## HfPtPd2 (P4/mmm)
mBEEF results
density of states within about 0.2 eV of the Fermi level: 0.127 states/eV per atom

## Co2AuSn2 (P3m1), at 3 GPa
DFT (PBEsol) results
density of states within about 0.2 eV of the Fermi level: 0.840 states/eV per atom
spin polarisation near the Fermi level: -13.32 %
largest spin moment on one atom: 0.225 μB

## Pt3Pd (Cmmm), fixed Pt3Cu cell
DFT-LDA results
density of states within about 0.2 eV of the Fermi level: 1.661 states/eV per atom
mean Fermi velocity: 3.609 10⁵ m/s

## LaYCu2 (Amm2)
WC results
density of states within about 0.2 eV of the Fermi level: 0.959 states/eV per atom
mean Fermi velocity: 2.545 10⁵ m/s